[r²SCAN] O vacancy near the interface of monoclinic HfO2 with its (001) face on amorphous SiO2, within a-SiO2, 1.9 Å beyond interface 2, first shell of 2 Si (remark: one site in one model; a metastable level in HSE06; the same calculation in HSE06 missed its lab check): transition level above valence band of monoclinic HfO2 (+1/0) = 0.43 eV